First-principles data

At the DFT-r2SCAN level, Pb₂SbBr (space group P3m1) (+1.5% biaxial strain in (0001), no Poisson relaxation) shows a mean distance to the nearest neighbour of 3.116 Å, a shortest distance from Br to its first shell of neighbours of 3.153 Å and a longest distance from Br to its first shell of neighbours of 3.594 Å.
At the DFT-PBE level, WSiC₂ (space group P6₃mc) (-3% biaxial strain in (0001), no Poisson relaxation) shows a mean distance to the nearest neighbour of 1.900 Å, a shortest distance from Si to its first shell of neighbours of 1.833 Å and a longest distance from Si to its first shell of neighbours of 1.922 Å.
According to DFT-PBEsol, La2ScAlO6 (space group R-3) (+1% uniaxial strain along [1-100], other dimensions held) has a mean distance to the nearest neighbour of 2.027 Å, a shortest distance from La to its first shell of neighbours of 2.385 Å and a longest distance from La to its first shell of neighbours of 2.454 Å.
According to DFT-PBEsol, SiPd (space group F4̄3m) (remark: doubtful) has a mean distance to the nearest neighbour of 2.331 Å, a lattice constant a of 5.383 Å and a mean distance from the Pd site to its 4 nearest neighbours of 2.331 Å.
At the DFT-PBEsol level, platinum cobalt nickel silicide (PtCoNi₂Si₄) (space group Pm) (+1.6% uniaxial deformation along [010], cell otherwise fixed) shows a mean distance to the nearest neighbour of 2.298 Å, a shortest distance from Si to its first shell of neighbours of 2.234 Å and a longest distance from Si to its first shell of neighbours of 2.617 Å.
According to DFT-PBEsol, PbSnSeTe (space group P4/mmm) (shear strain of +3.6% between the [110] and [001] directions) has a mean distance to the nearest neighbour of 3.100 Å, a shortest distance from Sn to its first shell of neighbours of 3.100 Å and a longest distance from Sn to its first shell of neighbours of 3.116 Å.
At the DFT-PBEsol level, Mn₂SSe (space group C2/m) (+1.6% uniaxial deformation along [001], cell otherwise fixed) shows a mean distance to the nearest neighbour of 2.551 Å, a shortest distance from S to its first shell of neighbours of 2.517 Å and a longest distance from S to its first shell of neighbours of 2.574 Å.
According to DFT-r2SCAN, potassium tantalum bismuth oxide (K₂TaBiO₆) (space group Fm3̄m) (lattice parameters set to K₂TaNbO₆ values) has a mean distance to the nearest neighbour of 2.134 Å and a mean distance from the Bi site to its 6 nearest neighbours of 2.044 Å.
According to DFT-PBEsol, barium molybdenum oxide (BaMoO₃) (space group C2/m) (lattice parameters set to BaBiO₃ values) has a mean distance to the nearest neighbour of 2.312 Å and a mean distance from the Mo site to its 6 nearest neighbours of 2.173 Å.
At the DFT (LDA) level, MnP-type PtGe (space group Pnma) (+2.25% biaxial strain in the (001) plane, other dimensions held) shows a mean distance to the nearest neighbour of 2.482 Å, a shortest distance from Pt to its first shell of neighbours of 2.482 Å and a longest distance from Pt to its first shell of neighbours of 2.996 Å.
According to DFT-PBEsol, MnFeCo₂Ni₄ intermetallic (space group Pmm2) (+2.25% biaxial strain in (001), no Poisson relaxation) has a mean distance to the nearest neighbour of 2.478 Å, a shortest distance from Ni to its first shell of neighbours of 2.460 Å and a longest distance from Ni to its first shell of neighbours of 2.521 Å.
According to DFT-PBE, SnSi₄C₅ (space group I4̄m2) (+1.5% biaxial strain in (001), no Poisson relaxation) has a mean distance to the nearest neighbour of 1.954 Å, a shortest distance from C to its first shell of neighbours of 1.919 Å and a longest distance from C to its first shell of neighbours of 2.153 Å.
At the DFT-PBE level, iron cobalt nickel germanide (Fe₃Co₄Ni₂Ge₃) (space group P3̄m1) (lattice parameters set to Fe₃Co₄Ni₂Si₃ values) shows a mean distance to the nearest neighbour of 2.418 Å and a mean distance from the Ge site to its first shell of neighbours of 2.560 Å.
According to DFT-PBE, La2YAlO6 (space group P4/mmm) (on the lattice of La2ScAlO6) has a mean distance to the nearest neighbour of 2.062 Å and a mean distance from the Y site to its 6 nearest neighbours of 2.040 Å.
According to DFT-PBEsol, a sheet of indium gallium selenide (InGaSe₂) (biaxial strain ε∥ = -0.75%) has a mean distance to the nearest neighbour of 2.548 Å, a height between the outermost atoms of 5.123 Å, a shortest distance from Se to its first shell of neighbours of 2.495 Å and a longest distance from Se to its first shell of neighbours of 2.602 Å.
At the DFT-r2SCAN level, Ti₂NbCo₈Cu intermetallic (space group Pmm2) (+2% biaxial strain in (001), no Poisson relaxation) shows a mean distance to the nearest neighbour of 2.441 Å, a shortest distance from Co to its first shell of neighbours of 2.322 Å and a longest distance from Co to its first shell of neighbours of 2.774 Å.
At the rev-vdW-DF2 level, HgGeNP (space group P6̄m2) (lattice parameters set to HgSiNP values) shows a mean distance to the nearest neighbour of 2.192 Å and a mean distance from the Ge site to its 3 nearest neighbours of 2.192 Å.
At the PBE+D3(BJ) level, WTaS2Se2 (space group P3m1) (on the lattice of WReS2Se2) shows a mean distance to the nearest neighbour of 2.460 Å and a mean distance from the Ta site to its 6 nearest neighbours of 2.497 Å.
At the DFT-PBEsol level, strontium zirconium tin oxide (Sr₂ZrSnO₆) (space group I4/m) (+1.6% uniaxial deformation along [001], cell otherwise fixed) shows a mean distance to the nearest neighbour of 2.183 Å, a shortest distance from Sn to its first shell of neighbours of 2.062 Å and a longest distance from Sn to its first shell of neighbours of 2.095 Å.
At the DFT-PBE level, CuPt-ordered InGaAs2 (space group R3m) (+2.4% biaxial strain in the (0001) plane, other dimensions held) shows a mean distance to the nearest neighbour of 2.573 Å, a shortest distance from As to its first shell of neighbours of 2.506 Å and a longest distance from As to its first shell of neighbours of 2.699 Å.
At the DFT-PBEsol level, a sheet of Ti₂S₃Se shows a mean distance to the nearest neighbour of 2.405 Å, a height between the outermost atoms of 3.140 Å, a lattice constant a of 3.321 Å, a lattice constant b of 5.754 Å and a mean distance from the Ti site to its 6 nearest neighbours of 2.456 Å.
According to DFT-PBE, palladium chromium oxide (PdCrO₂) (space group C2/m) (-2.25% biaxial strain in (010), no Poisson relaxation) has a mean distance to the nearest neighbour of 1.957 Å, a shortest distance from Pd to its first shell of neighbours of 1.979 Å and a longest distance from Pd to its first shell of neighbours of 1.979 Å.
At the DFT-PBE level, nickel tin antimonide (Ni₉Sn₂Sb) (space group I4/mmm) (+3% uniaxial deformation along [100], cell otherwise fixed) shows a mean distance to the nearest neighbour of 2.612 Å, a shortest distance from Sn to its first shell of neighbours of 2.628 Å and a longest distance from Sn to its first shell of neighbours of 2.725 Å.
According to DFT-PBEsol, Hf4TiCN4 (space group R3m) (-4.5% biaxial strain in the (0001) plane, other dimensions held) has a mean distance to the nearest neighbour of 2.153 Å, a shortest distance from Hf to its first shell of neighbours of 2.170 Å and a longest distance from Hf to its first shell of neighbours of 2.206 Å.